Calculated properties

Q: What does r²SCAN give for substitutional lead on the tin site (4-fold site) in La₂Rh₄GaSn₃ (#21) (1 in 9)?
A: The lattice parameter a is 6.318 Å, the lattice parameter b is 6.313 Å, the c is 10.66 Å, the avg. dopant–NN distance (4 neighbors) is 2.663 Å and the relative change in mean atomic volume is 0.517 %.

Q: What does GGA-PBEsol give for substitutional silicon on the carbon site in MoMnGaC (#186) (1 in 8)?
A: The mean density of states in a window of roughly ±0.4 eV centred on EF is 0.601 states/eV per atom, the degree of spin polarisation around EF is -12.59 %, the cell spin magnetic moment is 10.9 μ_B and the max. atomic spin moment ms is 1.775 μ_B.

Q: What does PBEsol+DMFT give for Sc₃Mn₂IrGe₃ (#38)?
A: The calculated E_gap is 0.0 eV.

Q: What does r²SCAN give for Hf₂MoRu(110) surface (#123) (4.6 Å film)?
A: The work function is 3.9 eV.

Q: What does r²SCAN give for a neutral manganese vacancy in Ca₂MnSnSe₄ (#10) (32-atom cell)?
A: The avg. 1NN radial relaxation around the defect (+ outward, − inward) is 0.177 Å and the largest atomic shift in the host crystal is 0.209 Å.

Task: estimate the r²SCAN+D3(BJ)-ATM+SOC result for BaCa₂P₂(101̄1) surface (#164) (7.2 Å film).
Answer: E_vac − E_VBM 3.5 eV

Q: What does HSE give for a neutral He interstitial in Ca6Sn2O (P-3m1) (27-atom cell, from the pure elements) (remark: doubtful: it includes the strain energy of another functional's geometry)?
A: The E_f is 1.8 eV.

Q: What does DFT-LDA give for the (110) surface of MgRuGa (I4mm) (9.0 Å film) (remark: doubtful: it includes the strain energy of another functional's geometry)?
A: The surface energy per unit area is 1.7 J/m².

Task: estimate the r²SCAN+SOC result for the (11-20) surface of Ag6Al (R-3) (3.8 Å film) (remark: doubtful: it includes the strain energy of another functional's geometry).
Answer: surface energy per unit area 1.1 J/m²

Q: What does HSE give for ZrCo₂P₂(112̄0) surface (#164) (7.3 Å film) (remark: doubtful: it includes the strain energy of another functional's geometry)?
A: The surface energy per unit area is 2.0 J/m².

Task: estimate the r²SCAN result for Ag2Sb2SeS5 (Cm).
Answer: volume 25 Å³ per atom

Task: estimate the r²SCAN result for Ga₇P₂As₅ (#119).
Answer: lattice parameter a 3.964 Å and c 39.22 Å

Task: estimate the PBEsol+SOC result for substitutional chromium on the indium site (site 1 of 2) in epsilon-indium monoselenide (25% Cr) (remark: doubtful: the moment doesn't fit the electron count, so bands are partly filled on this k-mesh).
Answer: calculated E_LUMO − E_HOMO 0.000 eV

Task: estimate the HSE result for Au substituting for Sn in SnAl4O7 (Pmn21) (1 in 4).
Answer: lattice parameter a 12.90 Å, lattice parameter b 5.182 Å, c 5.028 Å, avg. dopant–NN distance (3 neighbors) 2.090 Å and relative change in mean atomic volume 2.012 %

Task: estimate the GGA-PBEsol result for a neutral native strontium interstitial in Sr₂IrNi (#160) (28-atom cell, from the pure elements).
Answer: E_f 1.8 eV

Task: estimate the GGA-PBEsol result for the (10-10) surface of CoO (P63mc) (7.0 Å film) (remark: not the ground state).
Answer: surface energy per unit area 0.5 J/m²